{"compound": "I4/mcm Ta2Si(112) on Pnma Ca2Ge(100)", "method": "r2SCAN+rVV10 with HSE06 band edges", "remark": "this method failed a lab check: a barrier's change between two metals on one substrate", "barrier height ΦBn [eV]": 0.36, "barrier height ΦBp [eV]": 0.34}
{"compound": "molybdenum diphosphide (010) grown on niobium phosphide (101)", "method": "r2SCAN+rVV10", "ideal work of separation (W_sep) [J/m²]": 1.95, "shortest distance across the interface [Å]": 2.09, "work function of MoP2 minus that of NbP [eV]": 0.51}